Calculations on interstitial N at the Si-terminated CoSi₂(111)/Si-terminated 3C-SiC(111) coincidence interface (minimum-energy interstitial site, 1 solute atom/1.10 nm², supercell matching 9:13 surface cells, rotation θ = 13.9°, ε(SiC) = 1.5%, 1.5%) with r2SCAN (remark: not checked against measurements; an idealized interface, with no sites tried inside the SiC) yield a segregation energy from its most stable form, which pushes one Co off its site into an interstice, in bulk CoSi2 (negative if bound) of -1.97 eV.